r2SCAN-D4//ωB97X-D3(BJ) run on the gas-phase dissociative electron attachment e⁻ + InMe2(OAc) → InMe(OAc)⁻ + CH3 (remark: not checked against measurements) finished: 0 K thermochemical limit for the reaction = 0.82 eV
r²SCAN run on cubic B1 N1 (space group F4̄3m), fully relaxed (111)[112̄] shear deformation finished: separation of the boron–nitrogen neighbours most extended by the load when sheared to 0% strain = 1.563 angstrom, separation of the boron–nitrogen neighbours most extended by the load when sheared to 1.4% strain = 1.568 angstrom, separation of the boron–nitrogen neighbours most extended by the load when sheared to 3.5% strain = 1.576 angstrom, separation of the boron–nitrogen neighbours most extended by the load when sheared to 7% strain = 1.589 angstrom, separation of the boron–nitrogen neighbours most extended by the load when sheared to 10.5% strain = 1.602 angstrom, separation of the boron–nitrogen neighbours most extended by the load when sheared to 14% strain = 1.615 angstrom
ωB97M-V//PBE0-D3(BJ) run on gas-phase reaction [Ti(SMe)4]2 → 2 Ti(SMe)4 (remark: not checked against measurements) finished: reaction enthalpy for dissociation at 298 K = 128.7 kJ mol⁻¹, Gibbs free energy of reaction at 298 K and 1 bar = 47 kJ mol⁻¹, Gibbs free energy of reaction at 500 K and 1 bar = -1 kJ mol⁻¹, Gibbs free energy of reaction at 700 K and 1 bar = -46 kJ mol⁻¹
r2SCAN+rVV10 run on Al(NMe2)3 adsorbed on α-cristobalite SiO2(101) with 4.9 single silanols per nm², adsorbed as the whole molecule, 0.61 per square nanometre (remark: at best metastable, as a reacted form is lower in r2SCAN+rVV10) finished: slab deformation energy = 0.69 eV, deformation energy of the adsorbate = 1.15 eV, adsorbate-surface interaction energy relative to the deformed fragments = -3.43 eV, ΔEc,nl on adsorption (nonlocal dispersion term) = -0.48 eV
ωB97M-V//PBE0-D3(BJ) run on the gas-phase reaction HfF4 + NH3 → HfF3(NH2) + HF (remark: not checked against measurements) finished: enthalpy change of the reaction at 298 K = 104.1 kJ mol⁻¹, Gibbs free energy of reaction at 298 K and 1 bar = 96 kJ mol⁻¹, Gibbs free energy of reaction at 500 K and 1 bar = 91 kJ mol⁻¹, Gibbs free energy of reaction at 700 K and 1 bar = 85 kJ mol⁻¹
HSE run on CuAu-I ordered In₀.₅Ga₀.₅As, arsenic on the gallium site, alloy with ordered site occupancies, energetically preferred defect structure taken separately for each charge (remark: not checked against measurements) finished: E(1+/0) - E_VBM = 0.56 eV, dε(+1/0)/dP, referenced to the VBM = 14 meV/GPa, pressure coefficient of EC − ε(+1/0) = 89 meV/GPa
LAK on r2SCAN geometries run on amorphous 1:3:2 indium-gallium-zinc oxide, O atom (bonded to 1 In, 1 Ga and 1 Zn at 1.81 to 2.09 Å), quenched structure 7, no defects (remark: such values missed their lab check; a learned potential made the glass) finished: electric quadrupole coupling constant C_Q of the O-17 nucleus = 4.71 MHz
r2SCAN on r2SCAN+rVV10 geometries run on clean (101̄0)-oriented AlN surface, surface Al atom (bonded to 3 N, and to Cl of the adsorbate; level with the adsorbate-free surface's top heavy atom) beside intact adsorbed MoO2Cl2, coverage 1.08 × 10¹⁴ cm⁻² (remark: partly dissociated, with a bond stretched by over 18%; at best metastable, as a reacted form is lower) finished: ground-state partial charge on Al from Bader analysis = 2.41 e, final-state Bader charge of Al, including the core-hole charge = 2.66 e
r2SCAN+rVV10 run on freestanding (100)-oriented ZrO₂ thin film 6 cation layers thick, cut from the ferroelectric orthorhombic Pca2_1 phase, polar c axis, 2 NH substituting for O per face in a 26 Å² surface cell (remark: the same calculation in HSE06 missed its lab check; sensitive to the arrangement of H; the k-mesh can miss a band edge) finished: ionization energy from the bulk VBM averaged over both surfaces = 5.93 eV
r²SCAN run on Ag atom dissolved interstitially in amorphous As₂Se₃, for q = +1, averaged over cells with only the lowest-energy site of each counted (remark: this method missed its lab check; a learned potential made the glass; the guest binds to a flaw of the glass in some cells) finished: minimum interatomic distance to Ag = 2.58 angstrom
HSE06 on r2SCAN+rVV10 geometries run on rock salt Al0.67Sc0.33N with Ga on 33.3% of the cation sites, stress-free, one quasi-random Sc16Al16Ga16N48 cell (remark: the same calculation in r2SCAN+rVV10 missed its lab check) finished: ΔE relative to wurtzite = 272.1 meV per formula unit
HSE run on rutile GeO2 (space group P42/mnm), Si on O's site (remark: the host's gap may be too narrow) finished: E(4+/2+) - E_VBM = 2.42 eV, E_CBM - E(4+/2+) = 1.39 eV, E(2+/0) - E_VBM = 3.33 eV, E_CBM - E(2+/0) = 0.47 eV
transition-state theory on r2SCAN+rVV10 (no better than guessing on published processes) run on bare Cu(111) versus amorphous SiO2 with 4.1 OH per nm², initial uptake of dichlorobis(cyclopentadienyl)hafnium after the inhibitor (dimethylamino)trimethylsilane (100 Pa; a full layer wherever it stays), precursor at 10 Pa (remark: this method missed its lab check on sticking probabilities; first steps on ideal surfaces, not a film's selectivity; one patch of a glass that a learned potential made; the limits are for a further step that takes 1 s or no time; the reference surface relaxed to a lower form; the slab has a lower form; this approach missed its lab check on selectivity; uptake on Cu(111) may be too high; uptake on SiO2 may be too high) finished: lower limit of the common logarithm of the Cu(111)-to-SiO₂ uptake-rate ratio at 150 °C = 29.7, lower limit of the common logarithm of the Cu(111)-to-SiO₂ uptake-rate ratio at 250 °C = 22.6, orders of magnitude by which uptake on Cu(111) is faster than on SiO₂ at 150 °C, upper limit = 32.9, orders of magnitude by which uptake on Cu(111) is faster than on SiO₂ at 250 °C, upper limit = 27.9
r2SCAN-D4/SMD//B3LYP-D4 run on the aqueous cleavage of the Si-C bond of Si(OSiH3)2(OH)-CH3 (a cluster model of a low-k organosilicate) by F⁻, 3 further explicit waters, etchant at 1 mol/L, associative path (remark: this method missed its lab check) finished: G(reactant complex) − G(separated reactants) at 25 °C = 20.0 kJ mol⁻¹, ΔG_TS1 relative to the sum of the isolated reactants (Si–F bond making, T = 25 °C) = 55.2 kJ mol⁻¹, Gibbs free energy of the intermediate (adduct) relative to the separated reactants at 25 °C = 43.9 kJ mol⁻¹, Gibbs free energy of TS2 (Si–C bond cleavage with H transfer) relative to the separated reactants at 25 °C = 158.7 kJ mol⁻¹, Gibbs free energy change from the separated reactants to the product complex at 25 °C = -64.9 kJ mol⁻¹
r2SCAN ΔSCF run on amorphous Ga-Zn-O with Ga:Zn = 1:2, O atom (neighbours Ga at 1.84 Å (which has 4 O), Zn at 1.87 Å (4 O), Zn at 1.99 Å (4 O); 2.63 Å from the defect) at an O vacancy (charge +2; the missing O was bonded to 1 Ga and 2 Zn; nearest metals Zn at 2.1 Å, Ga at 2.5 Å, Zn at 2.5 Å, Ga at 2.6 Å and Ga at 3.7 Å) (remark: not checked against measurements; a learned potential made the glass; without the cell's charged background, about 0.2 eV higher per unit of positive charge) finished: O 1s core-level shift (CLS) from the mean O binding energy in the pristine film = 0.25 eV
PBE0-D3(BJ)//ωB97X-D3(BJ) run on loss of I⁻ from InClI₂ on gas-phase electron attachment to leave neutral InClI (remark: not checked against measurements) finished: 0 K thermochemical limit for the reaction = -0.41 eV